According to HSE06, Na2MoO4 (Fd-3m) has a calculated energy band gap of 5.99 eV. When Na2MoO4 (Fd-3m) is measured, the optical gap is 4.57 eV (absorption edge from [F(R)hv]^2 plot, UV-Vis diffuse reflectance).